Calculated properties

* TiI₄(ads) → TiI₃(ads) + I(ads) on TiSi(210) (Si termination, b < c < a setting): optB88-vdW//rev-vdW-DF2 (remark: the same calculation in rev-vdW-DF2 missed its lab check) forward activation barrier from the adsorbed reactant 0.02 eV, ETS relative to the gas-phase reactant -3.00 eV
* baddeleyite-type hafnium dioxide, phosphorus replacing hafnium, lowest-energy structure taken separately for each charge: DD-r2SCAN (remark: not checked against measurements) lowest principal elastic dipole moment at charge +1 and EF = Ev (positive sign: defect expands the lattice) -13.4 eV, middle eigenvalue of the elastic dipole tensor, charge state +1, EF at the valence band maximum (positive for lattice expansion) 6.9 eV, elastic dipole tensor, max. principal value (q = +1, EF at VBM, > 0 for expansion) 13.1 eV
* Si₂H₆* dissociation to SiH₃SiH₂* + H* on F/Ir(111) with 13.6 F atoms/nm², in-plane cell area 1.03 nm²: RPBE//rev-vdW-DF2 (remark: not checked against measurements; an adsorbed state may be short-lived; it may split as it lands) reaction energy E_rxn, non-interacting separate adsorbates 0.15 eV
* a-InZnO (In:Zn = 1:3), O atom (neighbours Zn at 1.88 Å (which has 4 O), Zn at 1.91 Å (4 O), Zn at 1.96 Å (4 O)), defect-free, melt-quenched sample 1, broadened by 1 eV, energy scale aligned to the experimental peak of ZnO: r2SCAN with a full core hole (remark: not checked against measurements; a learned potential made the glass) cross section at the 1st of 2 maxima in the O K-edge NEXAFS spectrum 1.04 Mb, peak absorption cross section at the oxygen K edge (2nd peak out of 2) 0.68 Mb
* beta-Si3N4 (P63/m), vacancy of Si, charge -3, spin 1/2, about Cs symmetry, nucleus: Si with 4 N at 1.65 to 1.78 Å, part of the defect, 1.65 Å from the atom with the most spin: DD-PBE0 on HSE06 geometries integrated spin magnetization in the atom's Voronoi volume 0.006 electrons
* Ca₅Ag₃ (I4/mcm), r²SCAN geometry: HSE06 + Boltzmann transport with a constant mean free path (remark: the same calculation in r2SCAN missed its lab check) apparent Hall density at T = 295 K based on the magnitude of the average RH 1.22 ×10²² cm⁻³, 295 K Hall mobility per nm of MFP 2.61 cm2/V·s
* clean Si(100)-p(2×2) surface with asymmetric dimers, C atom (bonded to 3 H and N; one of 4 alike) of intact adsorbed SiH2(NMe2)2, adsorbed at a surface density of 0.85 × 10¹⁴ per cm²: HSE06 ΔSCF on r2SCAN+rVV10 geometries (remark: not checked against measurements; partly dissociated, with a bond stretched by over 18%) core-level C 1s binding-energy shift (relative to C bonded to 3 H and N in gaseous SiH2(NMe2)2) -0.14 eV
* BHF⁻ + F dissociation channel of electron attachment to an isolated BHF₂ molecule: B2GP-PLYP-D3(BJ)//ωB97X-D3(BJ) (remark: not checked against measurements) thermodynamic threshold energy at 0 K 7.18 eV
* amorphous In-Ga-Zn oxide (In:Ga:Zn = 3:1:2), O atom (bonded to 1 In, 1 Ga and 2 Zn at 1.95 to 2.24 Å), defect-free, quenched sample 2: r2SCAN with semicore states (remark: such values missed their lab check; a learned potential made the glass) ¹⁷O quadrupole coupling constant (C_Q) 1.44 MHz
* TiI₄(a) → TiI₃(a) + I(a) on Ti₅Si₃(0001)-Si/Ti: harmonic transition-state theory on RPBE//rev-vdW-DF2 (remark: its magnetic state may differ from rev-vdW-DF2's; the program warned about an electronic state; the barrier may be far too high, as the path may not begin at the reactant's lowest pose; it probably has a faster way to split) log10(k1/s⁻¹), forward step, T = 200 °C 8.4, log10(k1/s⁻¹), forward step, T = 300 °C 9.1, log10(k1/s⁻¹), forward step, T = 400 °C 9.6, log10 of the reverse rate constant in s⁻¹ at 300 °C, per site at unit coverages -11.5, log10 of the fraction of gas-phase collisions with the surface that lead to reaction at 300 °C 0.0
* ScNiSi₃ (Cmmm), r2SCAN-relaxed structure, c < a < b: PBEsol + Boltzmann transport with a constant mean free path (remark: not checked against measurements) [ρ(B) − ρ(0)]/ρ(0) (orbital, B ⊥ J, mean of three axes, Bλ = 100 T nm) 2.4 %, [ρ(B) − ρ(0)]/ρ(0) (orbital, B ⊥ J, mean of three axes, Bλ = 1000 T nm) 56 %, longitudinal orbital magnetoresistance Δρ/ρ at Bℓ = 100 T nm, averaged over three axes 0.89 %, longitudinal orbital magnetoresistance Δρ/ρ at Bℓ = 1000 T nm, averaged over three axes 17 %
* Al(C₂H₅)(CH₃O)(a) → Al(C₂H₅)(a) + CH₃O(a) at the Al-terminated Al₃Ta(110) surface: optB88-vdW//rev-vdW-DF2 (remark: this method puts whole depositions too far uphill) reaction energy E_rxn, non-interacting separate adsorbates 0.64 eV